| crystal | symmetry | case | theory | remark | result |
|---|---|---|---|---|---|
| amorphous ternary oxide containing indium and gallium in a mole ratio of 1 to 5 | - | Ga atom (bonded to 5 O; 3.72 Å from the defect) at an O vacancy holding two H (charge +2; as one H on metal and a hydroxyl; the missing O was bonded to 3 Ga; nearest metals Ga at 1.9 Å, Ga at 2.2 Å, Ga at 2.3 Å, In at 3.5 Å and Ga at 3.7 Å) | r2SCAN | such values missed their lab check; a learned potential made the glass | quadrupole coupling C_Q of ⁷¹Ga 13.2 MHz; field-gradient asymmetry η 0.75 |
| Al$_7$BN$_8$ | No. 8 | Ce substitutional on Al (Ce$_{\mathrm{Al}}$), ordered compound, not a random alloy, Wyckoff site 4b, 4 × N at d$_{avg}$ = 1.90 Å | HSE06 | - | distance from the Ce atom to its nearest neighbour, N (charge +2) 2.14 Å; displacement of the Ce atom from the lattice site (charge +2) 0.27 Å; distance from the Ce atom to its nearest neighbour, N (charge +1) 2.16 Å; displacement of the Ce atom from the lattice site (charge +1) 0.18 Å; distance from the Ce atom to its nearest neighbour, N (charge 0) 2.21 Å; displacement of the Ce atom from the lattice site (charge 0) 0.13 Å |
| the aqueous cleavage of the Si-O bond of SiH2(GeH3)-OH (a cluster model of SiGe) by OH⁻ | - | 3 further explicit waters, etchant at 1 mol/L, associative path | ωB97M-V/SMD//B3LYP-D4 | this method missed its lab check | Gibbs energy barrier at 25 °C (largest rise from the reactants or any minimum reached first) 55.7 kJ/mol; log10 of the Eyring rate per bond in s⁻¹ (25 °C, 1 mol/L of etchant) 3.0; log10 of the second-order Eyring rate constant per bond in L mol⁻¹ s⁻¹ (25 °C, dilute limit) 5.2 |
| 4H-SiC | - | S substitutional on C adjacent to a Si vacancy (S$_{\mathrm{C}}$–V$_{\mathrm{Si}}$), on a hexagonal C lattice site and a quasi-cubic Si lattice site, total spin moment 1 μB in the -1 charge state and 0 μB in the -2 charge state | r2SCAN | this method missed its lab check | transition level above valence band (-1/-2) 1.88 eV; transition level below conduction band (-1/-2) 0.73 eV |